First-principles data

Formula & Space group & System & Functional & Remark & Result \\
\hline
YbZn$_2$As$_2$ & P$\bar{3}$m1 & - & r2SCAN + spin-orbit coupling & The undoped crystal's own electrons and holes change the coefficient by 10 μV/K or more up to 10²¹ per cm³ at 300 K, up to 10²¹ at 600 K and up to 10²¹ at 900 K, and the second set's often at heavier doping and lower temperature too. Those values, of which some even have their sign reversed, hang on the overlap, and on giving electrons and holes the same relaxation time. r2SCAN can close a real gap. HSE06 gives these bands a gap of 0.55 eV; The holes are so heavy that they may hop rather than move in bands, which the calculation assumes & σ/τ (undoped, 300 K) 46 ×10¹⁸ per Ω m s; σ/τ (undoped, 600 K) 79 ×10¹⁸ per Ω m s; σ/τ (undoped, 900 K) 110 ×10¹⁸ per Ω m s \\
CuCrSbO$_6$ & P4$_2$nm & T/K = 300 & r2SCAN+U & - & 50% quantile of the κ$_L$-weighted phonon frequency distribution 91 cm-1; 90% quantile of the κ$_L$-weighted phonon frequency distribution 215 cm-1 \\
MgV$_2$O$_4$ & I4$_1$/a & - & r2SCAN+U & - & mass-specific heat capacity at room temperature 0.679 J/(g K) \\
InGaAs2 & I-42d & holes & HSE06 + spin-orbit coupling & - & maximum power factor divided by relaxation time at room temperature 7.6 ×10¹⁰ W/(m K² s); maximum power factor divided by relaxation time at 600 K 28 ×10¹⁰ W/(m K² s); maximum power factor divided by relaxation time at 900 K 55 ×10¹⁰ W/(m K² s) \\
rock salt SnS & Fm$\bar{3}$m & - & r2SCAN + spin-orbit coupling & The undoped crystal's own electrons and holes change the coefficient by 10 μV/K or more up to 10¹⁹ per cm³ at 300 K, up to 10²⁰ at 600 K and up to 10²⁰ at 900 K, and the second set's often at heavier doping and lower temperature too. Those values, of which some even have their sign reversed, hang on the gap, and on giving electrons and holes the same relaxation time. r2SCAN usually makes a gap too narrow. HSE06 gives these bands a gap of 0.15 eV & S (undoped, 300 K) -51 μV/K; S (undoped, 600 K) -32 μV/K; S (undoped, 900 K) -18 μV/K \\
RbAu(IO3)4 & C2 & at 300 K & r2SCAN & - & third- to second-order force ratio F$_3$/F$_2$ in percent at classical thermal displacements 16; percent of heat-carrying phonon scattering due to four-phonon processes 14; wave-like tunneling share of κ$_L$ in percent 23 \\
YPdGa & Pnma & - & r2SCAN & - & rms displacement of Ga along the a axis at 298 K 0.112 Å; b-axis RMS displacement of Ga at 298 K 0.088 Å; r.m.s. amplitude of thermal vibration of Ga along the c-axis at T = 298 K 0.090 Å \\
SrGaSbO & P63mc & electrons & r2SCAN + spin-orbit coupling & - & thermopower S with 1e+18 carriers/cm³ at room temperature -532 μV/K; thermopower S with 1e+19 carriers/cm³ at room temperature -336 μV/K; thermopower S with 1e+20 carriers/cm³ at room temperature -156 μV/K; thermopower S with 1e+21 carriers/cm³ at room temperature -47 μV/K \\